r²SCAN predicts that an O atom (bonded to 1 In, 1 Ga and 1 Zn; 2.93 Å from the defect) at interstitial H (charge -1; as H on metal; nearest metals Ga at 1.7 Å, Ga at 1.7 Å, Ga at 2.8 Å, Ga at 3.1 Å and Zn at 3.3 Å) in a-In–Ga–Zn–O with cation ratio In:Ga:Zn = 2:1:1 (remark: such values missed their lab check; a learned potential made the glass; usually not the lowest form at this charge) has a quadrupole coupling C_Q of ¹⁷O of 5.10 MHz and a field-gradient asymmetry η of 0.32. HSE06 gives an N atom (bonded to 3 Si at 1.70 to 1.73 Å; 3.8 Å into the amorphous Si3N4 from the interface) in a stack of Si₃N₄ film on the Si(001) substrate (remark: one small model of the interface) an intrinsic-atomic-orbital (IAO) charge of N (ground state) of -1.15 e. transition-state theory on rev-vdW-DF2//r2SCAN+rVV10 gives bis(ethylcyclopentadienyl)ruthenium adsorbed on a full inhibitor layer of 3-hexyne (bound by hexyne → C6H9* + ½ H2; 3.4 per nm²) on bare Co(0001) surface (simulation cell cross-section 1.47 nm²) (remark: not checked against measurements; with estimated vibrations) a log10 of the rate constant of molecular desorption in s⁻¹ (150 °C) of 12.1. HSE06 gives the Ar interstitial in ordered Hf₀.₅Zr₀.₅O₂ (Pc, No. 7) (atomically ordered alloy, minimum-energy site along the migration pathway) (remark: depends on the cell's size; a rival form or path lies close; not checked against measurements) a lowest principal value of the elastic dipole (positive if it expands the crystal) (charge 0) of 16.6 eV, a middle principal value of the elastic dipole (positive if it expands the crystal) (charge 0) of 24.0 eV and a highest principal value of the elastic dipole (positive if it expands the crystal) (charge 0) of 34.9 eV. LAK on r2SCAN geometries gives an O atom (bonded to 2 Ga and 1 Zn; 2.19 Å from the defect) at interstitial H (charge -1; as a hydroxyl; nearest metals Ga at 2.4 Å, Ga at 2.5 Å, Zn at 2.8 Å, Ga at 2.9 Å and Ga at 3.1 Å) in InGaZnO₄ in the amorphous phase (remark: such values missed their lab check; a learned potential made the glass; metals trap two of the electrons, and in HSE06 such forms are almost never as stable as charge +1) a quadrupole coupling C_Q of ¹⁷O of 5.17 MHz. r2SCAN + T-matrix and Boltzmann transport gives Sb on the B site in cubic boron nitride (1 × 10²⁰ cm⁻³ defects in the +1 charge state, 1 unpaired electron each, excluding scattering by free carriers) (remark: this method missed its lab check on dopants that give free carriers; the defect's scattering is probably a little low; leaves out scattering by the defect's spin or reorientation) a lattice thermal conductivity at 300 K (free paths limited by boundaries to 20 nm) of 52.8 W/(m K), a lattice thermal conductivity at 300 K (free paths limited by boundaries to 100 nm) of 118 W/(m K) and a lattice thermal conductivity at 300 K (free paths limited by boundaries to 1000 nm) of 184 W/(m K). r2SCAN+rVV10 predicts that P42/nmc HfO₂ containing 6.25 cation% La, compensating O vacancies on 1.56% and further uncompensated O vacancies on 1.56% of the O sites (fully relaxed, single Hf₃₀La₂O₆₂ SQS) (remark: the tetragonal cell is distorted, and is tetragonal only on average) has a mean Bader charge of La of 2.15 e, a mean Bader charge of Hf of 2.69 e and a mean Bader charge of O of -1.37 e. RPBE//rev-vdW-DF2 gives the reaction SiHOC(CH3)(CHC(CH3)(O))* → acac* + SiH* on Ni/Si-terminated NiSi(010) (axes b < a < c) (acac: acetylacetonate) (remark: not checked against measurements) a reaction energy (each species adsorbed separately) of -0.67 eV. HSE06-D3(BJ)//r2SCAN+rVV10 predicts that the reaction aniline → NHPh* + H* (by N-H scission, opening one of the surface's Si-O bonds) on (101) face of α-cristobalite (SiO₂) bearing 4.9 silicon–hydrogen bonds per square nanometer (simulation cell cross-section 1.63 nm²) (remark: not checked against measurements) has a reaction energy (from the separated reactants to the adsorbed products) of 0.87 eV. HISS gives interstitial H near the interface of amorphous HfO2 on amorphous Al2O3 (4.5 Å into the amorphous HfO2 from interface 2, bonded to 1 O at charge +1, bonded to 2 Hf at charge -1, Fermi level at the VBM of amorphous HfO2, against H2 molecules) (remark: one site in one model; not converged with the cell's size; not checked against measurements) a formation energy (charge -1) of 4.45 eV. r²SCAN predicts that Rh on the Si site in 4H-silicon carbide (ground-state structure at each charge state q) (remark: not checked against measurements) has a transition level above valence band (+1/0) of 1.26 eV, a pressure coefficient of the transition level's height above the valence band (+1/0) of 5 meV/GPa and a pressure coefficient of the transition level's depth below the conduction band (+1/0) of -3 meV/GPa. DD-PBE0 gives an interstitial O₂ molecule in amorphous In-Ga-Zn oxide (In:Ga:Zn = 4:2:3) (adjacent to a void, where the 0 charge state is a spin-triplet O₂ molecule with one O coordinated to no cation and the other to In at 2.58 Å, Fermi energy at the conduction band edge, with respect to gaseous O₂) (remark: a learned potential made the glass; not checked against measurements, and a related check on crystals missed; without dispersion; one site in one model) a formation energy (charge 0) of 1.42 eV, a formation energy (charge -1) of 0.17 eV and a formation energy (charge -2) of -0.87 eV. r2SCAN+rVV10 predicts that the reaction Mo(NMe2)4 → C8H23MoN4* + H* (by C-H scission, on the surface's metal atoms; Mo(NMe2)4 = tetrakis(dimethylamido)molybdenum) on bare (100) face of TiN (simulation cell cross-section 1.16 nm²) (remark: crowded by its periodic images) has a Bader charge of the reacting C atom at the transition state of 0.28 e and a Bader charge of the reacting H atom at the transition state of -0.19 e. RPBE//rev-vdW-DF2 predicts that the reaction Ru(EtCp)(dmpd)* → Ru(CH3C(CH)CHC(CH2)CH3)(EtCp)* + H* on Ru(0001) precovered with 5.0 H per nm² (1.59 nm² cell, dmpd: 2,4-dimethylpentadienyl) (remark: the search may have missed a lower arrangement of the layer; any barrier to entering the layer is left out) has an energy of the transition state relative to the gas-phase reactant of 1.85 eV. r²SCAN predicts that a Zn atom (neighbours O at 1.94, 1.99, 2.07 and 2.21 Å; H at 1.78 Å; nearest metal In at 3.05 Å; 1.78 Å from the defect) at interstitial H (charge 0; as H on metal; nearest metals Zn at 1.7 Å, Zn at 1.8 Å, In at 2.4 Å, Zn at 3.2 Å and In at 3.3 Å) in amorphous ternary oxide containing indium and zinc in a mole ratio of 1 to 1 (remark: a learned potential made the glass; the structure isn't a minimum in HSE06; this form is never the stable one in HSE06) has a net s spin on the atom (in its PAW sphere) of -0.009 electrons, a net p spin on the atom (in its PAW sphere) of 0.006 electrons and a net d spin on the atom (in its PAW sphere) of 0.059 electrons. r²SCAN predicts that N on the O site complexed with the H interstitial in m-hafnia (O site surrounded by 3 Hf atoms averaging 2.08 Å away, m_tot(q = +3) = 1 μB, m_tot(q = +2) = 0 μB, q = +3 not in its ground-state configuration) (remark: it has rearranged away from the named sites; one charge is never the lowest (negative U); the pair isn't bound at some charges; one charge would lose its carrier to a band; such values missed their lab check) has an effective phonon energy (charge +3, along the +3/+2 configuration coordinate) of 33 meV, a relaxation energy (charge +2, from the geometry of charge +3) of 1.23 eV, a Huang Rhys factor (charge +2, from the geometry of charge +3) of 29, an effective phonon energy (charge +2, along the +3/+2 configuration coordinate) of 37 meV and an emission width at 0 K (electron capture at charge +3) of 0.59 eV. LDA predicts that polar orthorhombic (Pca21) ZrO2 with Zn on 3.12% of the cation sites and compensating vacancies on 1.56% of the O sites (stress-free, one quasi-random Zr31ZnO63 cell, uniform polarization reversal through the tetragonal structure) (remark: not checked against measurements) has a switching barrier of 25.1 meV per formula unit, an energy of the reversed state relative to the start, with the dopants left in place of 7.1 meV per formula unit and a spontaneous polarization (half the charge switched along c) of 51.5 μC/cm². G0W0 from r2SCAN + r2SCAN relaxation energies gives As on the Mg site in rutile magnesium fluoride (remark: the host's gap may be too narrow; not converged with the cell's size; not checked against measurements) a transition level above valence band (+1/0) of 7.83 eV, a transition level above valence band (0/-1) of 9.40 eV and a transition level above valence band (-1/-2) of 10.28 eV. r²SCAN predicts that an O atom (bonded to 4 In; 2.88 Å from the defect) at interstitial H (charge +1; as a hydroxyl; nearest metals In at 2.6 Å, In at 2.7 Å, In at 2.8 Å, Ga at 3.0 Å and In at 3.2 Å) in a-In–Ga–Zn–O with cation ratio In:Ga:Zn = 10:1:1 (remark: not checked against measurements; a learned potential made the glass; without the cell's charged background, about 0.2 eV higher per unit of positive charge; with the core hole its sign may differ) has an initial-state O 1s binding-energy shift (relative to its element's mean in the defect-free film) of 0.28 eV and an initial-state O 1s binding-energy shift (relative to the same atom without the defect) of 0.13 eV. harmonic transition-state theory on RPBE//rev-vdW-DF2 predicts that Pt(CH₃)₃* → Pt(CH₃)₂* + CH₃* on Si-terminated PtSi(011) (b < a < c) (remark: a pose with a barely broken bond is lower; no saddle was found on the path) has a log10 of the backward rate constant in s⁻¹ (300 °C, per site at unit coverages) of -2.4. optB88-vdW//rev-vdW-DF2 gives Mo(EtCp) adsorbed on Mo(110) (remark: the same calculation in rev-vdW-DF2 missed its lab check) a formation energy (against Mo(s), CH4(g) and H2(g)) of 5.72 eV. rev-vdW-DF2 predicts that the reaction Ti(N(CH3)2)2* + H* → Ti(N(CH3)2)* + HN(CH3)2* on Si-terminated C54-TiSi2(111) (remark: the saddle is only one stage's, and another may be higher; DFT didn't follow the whole path) has a Ti-N distance in the transition state (breaking bond) of 2.04 Å, a N-H distance in the transition state (forming bond) of 1.50 Å, a magnitude of the transition state's imaginary frequency (rigid slab) of 1173 cm-1, a net Bader charge on the adsorbate in the transition state of 0.16 e and a zero-point correction to the forward barrier of -0.07 eV. HISS gives V_O in amorphous In-Ga-O (In:Ga = 1:5 at. ratio) (N = 180 atoms, sample 4, EF − E_CBM = 0, with respect to ½O₂) (remark: a learned potential made the glass; not checked against measurements; corrected for the glass's own relaxation) a lowest formation energy plus long-range migration barrier (charge +2) of 5.37 eV. HSE06 gives interstitial H near the interface of SiO2 on the polar faces of GaN (2.2 Å into the GaN from interface 2, the N face, (000-1), of GaN against SiO2, bonded to 1 N at charge +1, bonded to 3 Ga at charge -1) (remark: one site in one model; a metastable level; this method missed its lab check) a transition level above valence band of GaN (0/-1) of 1.69 eV, a transition level below conduction band of GaN (0/-1) of 1.52 eV, a transition level above valence band of amorphous SiO2 (0/-1) of 2.75 eV and a transition level below conduction band of amorphous SiO2 (0/-1) of 4.72 eV.